Simulation summary

tetragonal KFe2As2 (space group I4/mmm, #139)
functional: DFT (PBEsol)
net moment: 0.3 μB per atom